Computed values

compound & symmetry & theory & formation enthalpy [eV per atom] \\
\hline
BaIn$_{2}$O$_{2}$ (barium indium oxide) & I4$_{1}$/amd, tetragonal & r²SCAN & -1.17 \\